DFT results

Calculations on H elimination, SiH2N(C(CH3)(NCH3))(CH3)* → SiHN(C(CH3)(NCH3))(CH3)* + H*, on Ni/Si-terminated NiSi(010) (b < a < c axis convention) with RPBE//rev-vdW-DF2 (remark: the surface itself rearranges; the saddle is mainly another motion than the bond's breaking) yield an activation barrier from the adsorbed reactant of 0.04 eV.